Within ωB97M-V//ωB97X-D3(BJ), the gas-phase dissociation MoH(CO)2 → Mo(CO)2 + H (remark: not checked against measurements; a ground state's spin is unsure) is found to have a bond dissociation energy at 0 K of 2.85 eV.
the gas-phase dissociation InMe(AsH3) → InMe + AsH3 was studied in B2GP-PLYP-D3(BJ)//ωB97X-D3(BJ) (remark: not checked against measurements), where its bond dissociation energy at 0 K equals 0.18 eV.
Within B2GP-PLYP-D3(BJ)//ωB97X-D3(BJ), the gas-phase dissociation HfCpF → HfCp + F (remark: not checked against measurements; spin-contaminated) is found to have a bond dissociation energy at 0 K of 6.95 eV.
Within r2SCAN-D4//ωB97X-D3(BJ), the SiN + H channel of gas-phase HNSi dissociation (parent molecule: iminosilylene) (remark: not checked against measurements) is found to have a bond dissociation energy at 0 K of 5.21 eV.
Within B2GP-PLYP-D3(BJ)//ωB97X-D3(BJ), the GeBr + Br channel of gas-phase GeBr2 dissociation (remark: not checked against measurements) is found to have a bond dissociation energy at 0 K of 3.43 eV.
Within CCSD(T)//ωB97X-D3(BJ), the gas-phase dissociation HfCpF2 → HfF2 + Cp (remark: not checked against measurements; the spin-orbit correction may lower a closed shell slightly too much) is found to have a bond dissociation energy at 0 K of 4.19 eV.
Within PBE0-D3(BJ)//ωB97X-D3(BJ), the gas-phase dissociation nOctSH → CH3CH2CH2CH2CH2CH2CH2CH2 + SH (parent molecule: 1-octanethiol) (remark: not checked against measurements) is found to have a bond dissociation energy at 0 K of 3.10 eV.
Within B2GP-PLYP-D3(BJ)//ωB97X-D3(BJ), the IrCl3 + Br channel of gas-phase IrCl3Br dissociation (remark: not checked against measurements; a ground state's spin is unsure) is found to have a bond dissociation energy at 0 K of 1.83 eV.
Within PBE0-D3(BJ)//ωB97X-D3(BJ), the gas-phase dissociation Si(NMe2)2(OiPr) → Si(NMe2)2 + OiPr (remark: not checked against measurements) is found to have a bond dissociation energy at 0 K of 2.96 eV.
Within ωB97M-V//ωB97X-D3(BJ), the gas-phase dissociation MoO2Cl(NEtMe) → MoO2Cl + NEtMe (remark: not checked against measurements) is found to have a bond dissociation energy at 0 K of 3.53 eV.
Sb–SH bond cleavage in gas-phase Sb(SH) was studied in PBE0-D3(BJ)//ωB97X-D3(BJ) (remark: not checked against measurements), where its bond dissociation energy at 0 K equals 2.45 eV.
Within r2SCAN-D4//ωB97X-D3(BJ), the gas-phase dissociation IrMe(CO)3 → IrMe(CO)2 + CO (remark: not checked against measurements) is found to have a bond dissociation energy at 0 K of 2.01 eV.
Within PBE0-D3(BJ)//ωB97X-D3(BJ), the gas-phase dissociation AlMeCl → AlCl + CH3 (remark: not checked against measurements) is found to have a bond dissociation energy at 0 K of 1.57 eV.
the gas-phase dissociation BH2(OH2) → BH2 + H2O was studied in r2SCAN-D4//ωB97X-D3(BJ) (remark: not checked against measurements; the neutral has a lower form), where its bond dissociation energy at 0 K equals 0.66 eV.
Within B2GP-PLYP-D3(BJ)//ωB97X-D3(BJ), the WH5 + H channel of gas-phase WH6 dissociation (remark: not checked against measurements) is found to have a bond dissociation energy at 0 K of 2.69 eV.
the gas-phase dissociation RhCp(chd) → Rh(chd) + Cp (chd: 1,3-cyclohexadiene) was studied in ωB97M-V//ωB97X-D3(BJ) (remark: not checked against measurements), where its bond dissociation energy at 0 K equals 4.41 eV.
the gas-phase dissociation SiMe(OMe)2 → SiMe(OMe) + OCH3 was studied in PBE0-D3(BJ)//ωB97X-D3(BJ) (remark: not checked against measurements), where its bond dissociation energy at 0 K equals 3.29 eV.
the gas-phase dissociation Ti(NMe2)4 → Ti(NMe2)3 + NMe2 was studied in B2GP-PLYP-D3(BJ)//ωB97X-D3(BJ) (remark: not checked against measurements), where its bond dissociation energy at 0 K equals 3.64 eV.
Within PBE0-D3(BJ)//ωB97X-D3(BJ), the unimolecular gas-phase decomposition of RhCl(CO) to RhCl + CO (remark: not checked against measurements; a ground state's spin is unsure) is found to have a bond dissociation energy at 0 K of 2.08 eV.
the RuF2Cl + Cl channel of gas-phase RuF2Cl2 dissociation was studied in ωB97M-V//ωB97X-D3(BJ) (remark: not checked against measurements; a ground state's spin is unsure), where its bond dissociation energy at 0 K equals 2.06 eV.
the gas-phase dissociation ScBr2(NH2) → ScBr(NH2) + Br was studied in r2SCAN-D4//ωB97X-D3(BJ) (remark: not checked against measurements), where its bond dissociation energy at 0 K equals 4.79 eV.
the CF3C(O)CF2 + F channel of gas-phase (CF3)2CO dissociation (parent molecule: hexafluoroacetone) was studied in B2GP-PLYP-D3(BJ)//ωB97X-D3(BJ) (remark: not checked against measurements), where its bond dissociation energy at 0 K equals 4.72 eV.
the gas-phase dissociation W(NtBu) → W + NtBu was studied in r2SCAN-D4//ωB97X-D3(BJ) (remark: not checked against measurements; a ground state's spin is unsure), where its bond dissociation energy at 0 K equals 4.88 eV.
Within CCSD(T)//ωB97X-D3(BJ), Ir–OH bond cleavage in gas-phase Ir(OH) (remark: not checked against measurements) is found to have a bond dissociation energy at 0 K of 3.35 eV.
Within CCSD(T)//ωB97X-D3(BJ), the gas-phase dissociation SiF3I → SiF2I + F (remark: not checked against measurements) is found to have a bond dissociation energy at 0 K of 6.80 eV.
Within r2SCAN-D4//ωB97X-D3(BJ), the SeH + F channel of gas-phase SeHF dissociation (remark: not checked against measurements) is found to have a bond dissociation energy at 0 K of 3.26 eV.
the gas-phase dissociation Mg(SMe)2 → Mg(SMe) + SMe was studied in PBE0-D3(BJ)//ωB97X-D3(BJ) (remark: not checked against measurements), where its bond dissociation energy at 0 K equals 3.05 eV.
the gas-phase dissociation MeCpH → C6H7 (SMILES [CH2]C1=CC=CC1) + H (parent molecule: 1-methylcyclopentadiene) was studied in ωB97M-V//ωB97X-D3(BJ) (remark: not checked against measurements), where its bond dissociation energy at 0 K equals 3.47 eV.
Within r2SCAN-D4//ωB97X-D3(BJ), the gas-phase dissociation BH2(NHtBu) → BH(NHtBu) + H (remark: not checked against measurements) is found to have a bond dissociation energy at 0 K of 4.24 eV.
Within ωB97M-V//ωB97X-D3(BJ), the gas-phase dissociation Ga(NHMe)3 → Ga(NHMe)2 + NHMe (remark: not checked against measurements) is found to have a bond dissociation energy at 0 K of 3.49 eV.
the gas-phase dissociation IrCp(C4H6) → Ir(C4H6) + Cp (ligand: butadiene) was studied in r2SCAN-D4//ωB97X-D3(BJ) (remark: not checked against measurements), where its bond dissociation energy at 0 K equals 5.22 eV.
Within ωB97M-V//ωB97X-D3(BJ), the SiFBr + Cl channel of gas-phase SiFClBr dissociation (remark: not checked against measurements) is found to have a bond dissociation energy at 0 K of 2.64 eV.